We ran r²SCAN+rVV10 on RaAl₂Te₄ in I422 and found that its density is 5.13 g/cm³, its energy above competing phases is 7 meV/atom and its cohesive energy is 3.77 eV/atom.
We ran r²SCAN+rVV10 on Ca3PI3 in Pm-3m and found that its energy of formation is -1.64 eV/atom.
When Ti₆InPb in Fm3̄m is calculated with r²SCAN, the volume is 18.9 Å³/atom.
When PrNi₄Ge in Cmmm is calculated with GGA-PBE (remark: 4f moments left out), the net moment is 0.00 μB/atom.